DFT results

Crystal & Symmetry & Method & Result \\
\hline
RhSr4 & Cmce & r2SCAN+rVV10 & Im ε_inter at ħω = 3 eV 4.8; Im ε_inter at ħω = 5 eV 1.7 \\
RhSi3P3 & P21 & r²SCAN & volume 16.6 Å³/atom \\
NpBaRb2O5 & Immm & r2SCAN+U & E_form -2.70 eV/atom \\
Sn3Zr4Sc2C3 & C2/c & r²SCAN & Sc 3d orbital occupancy per atom 1.8; Sc 3d-band center vs. E_F (occupied states) -2.24 eV; Zr 4d orbital occupancy per atom 2.9; Sn 5s orbital occupancy per atom 1.5; Sn 5s-band center vs. E_F (occupied states) -7.42 eV; Sn 5p orbital occupancy per atom 2.8 \\
Ni4Ca3Ge4 & Immm & r²SCAN & D(E_F) 0.54 per eV per atom \\
Tl2MgNp3O12 & C2/m & HSE06 & calculated electronic band gap 2.54 eV \\
C14H12Cl2N2O2Os & C2/c & r2SCAN+rVV10 shifted to the HSE06 gap & n(0) 1.88; clamped-ion dielectric permittivity ε(∞) 3.53; real refractive index (589 nm) 1.95; long-wavelength refractive-index anisotropy 0.358; birefringence at a wavelength of 589 nm 0.426; Abbe's number 16 \\
RbYbS2O8 & P2/c & r2SCAN shifted to the HSE06 gap & direct-transition absorption onset at α = 1 × 10⁴ cm⁻¹ 4.34 eV; calculated absorption onset relative to the band gap 0.01 eV; direct-transition absorption onset at α = 10 × 10⁴ cm⁻¹ 4.57 eV; direct absorption coefficient at 589 nm 0.00 per μm; η_max of an ideal 0.5 μm thick solar cell (direct transitions only) 0.0 % \\
PtFeSb6 & C2/m & r2SCAN+rVV10 & energy above the convex hull 0.0 meV atom⁻¹; E_coh 3.68 eV/atom; volumetric mass density 8.36 g/cm³; formation energy per atom including spin-orbit coupling -0.198 eV/atom \\
Sn4GaMg & P2_1/c & r²SCAN & E_form 0.14 eV/atom \\
Ru4DyB4 & I4_1/acd & r²SCAN & NN B–B separation 1.80 Å; shortest Ru–B bond length 2.12 Å; shortest Dy–Ru bond length 2.91 Å \\
InKCs2Sb2 & Ibam & HSE06 & calculated electronic band gap 1.50 eV \\
BaCoNb2O8 & P-1 & r2SCAN+U & net magnetization 0.00 Bohr magnetons per atom \\
BaPtCl6 & R-3m & r2SCAN+rVV10 & ab-plane effective electron mass 0.89 m_e; effective electron mass in the c direction 0.50 m_e \\
AuPtMgSc & F-43m & r²SCAN & perceptual lightness L* 79; a* coordinate in CIELAB color space 11; colour coordinate b* 16; CIELAB chroma C* 19 \\
Ga2MnTi5 & I4/mmm & r²SCAN & σ_abs/V for a small spherical nanoparticle in water at λ = 400–700 nm 12 μm²/μm³; σ_abs/V for a small spherical nanoparticle in water at λ = 700–1350 nm 4.3 μm²/μm³ \\
V2PdS4 & P-1 & r²SCAN & bulk modulus B_0 67 GPa \\
ThCu2Cs2Se4 & C2/m & r2SCAN+rVV10 & calculated electronic band gap 1.02 eV \\
RhMoV & P4/nmm & r²SCAN & principal EFG component V_zz at the V site 0.57 ×10²¹ V/m²; EFG asymmetry parameter η at the V site 0.00; magnitude of C_Q(V) 0.721 MHz; highest V NQR frequency 0.154 MHz; principal EFG component V_zz at the Mo site 2.64 ×10²¹ V/m²; EFG asymmetry parameter η at the Mo site 0.00 \\
Al4RhBaSi2 & P4/mmm & r²SCAN & Ba 5p orbital occupancy per atom 5.9; Ba 5p-band center vs. E_F (occupied states) -13.42 eV; Rh 4d orbital occupancy per atom 8.6; Rh 4d-band center vs. E_F (occupied states) -3.18 eV; Al 3p orbital occupancy per atom 2.1; Al 3p-band center vs. E_F (occupied states) -3.87 eV \\
C16H10O4 & P-1 & r2SCAN+rVV10 & energy above the convex hull 271 meV atom⁻¹; E_coh 5.45 eV/atom; volumetric mass density 1.65 g/cm³ \\
NbCrI6 & Cm & r2SCAN+U+rVV10 & n-type DOS effective mass 2.0 m_e; effective density of states at the conduction band edge at 300 K 7.1e+19 per cm³; spacing of the two lowest conduction bands in the spin channel of the CBM 0.10 eV; hole effective mass m_h* 9.2 m_e; hole DOS effective mass 9.2 m_e; effective density of states at the valence band edge at 300 K 7.1e+20 per cm³ \\
SmTbCF2 & P3m1 & r2SCAN shifted to the HSE06 gap & n_o(589 nm) 3.35; RI at 589 nm (along c) 2.76 \\
UTlNaCl6 & P-31c & r2SCAN+U & m_h* (ab plane) 10 m_e; c-axis hole effective mass 37 m_e \\
PdRb2S2 & Immm & r2SCAN+rVV10 & n-type DOS effective mass 3.4 m_e; effective density of states at the conduction band edge at 300 K 1.6e+20 per cm³; energy separation to the next conduction band 2.48 eV; hole effective mass m_h* 1.5 m_e; hole DOS effective mass 3.7 m_e; effective density of states at the valence band edge at 300 K 1.8e+20 per cm³ \\
Sr6AuZn & I4/mmm & r²SCAN & E_form -0.23 eV/atom \\
TiNaSe2 & R-3m & HSE06 & maximum magnitude of the atomic-sphere moment μ(Ti) 0.86 μ_B \\
InNi2Ti2 & P4_2/mnm & r²SCAN & magnitude of C_Q(In) 226 MHz; highest In NQR frequency 37.6 MHz \\
HgPd3Hf2 & P4mm & r²SCAN & real part ε_1 of the complex permittivity for 633 nm light 10; ε_2 at 633 nm 13 \\
Au2RhMg5 & Pbam & r²SCAN & mean Bader atomic volume of magnesium 6.2 Å³; mean Bader atomic volume of rhodium 36.5 Å³; mean Bader atomic volume of gold 35.9 Å³ \\
C11H12F2O4 & C2 & r2SCAN+rVV10 & shortest H–O bond length 0.98 Å; shortest C–H bond length 1.08 Å; shortest C–F bond length 1.35 Å; NN C–C separation 1.38 Å; shortest C–O bond length 1.41 Å \\
PdAu2In4 & R-3m & r²SCAN & shortest Au–In bond length 2.75 Å; shortest Pd–Au bond length 2.75 Å; shortest Pd–In bond length 2.79 Å \\